DFT results

[r2SCAN+rVV10] polar o-HfO2 with 6.25% of the cations replaced by Nd and 1.56% of the O sites left vacant as compensation, (111) thin film under 0% biaxial strain, one quasirandom Hf30Nd2O63 supercell: effective coordination of Nd atoms = 6.5, average bond length of Nd = 2.344 Å, effective coordination of Hf atoms = 6.7, average bond length of Hf = 2.130 Å, effective coordination of O atoms = 3.4, average bond length of O = 2.134 Å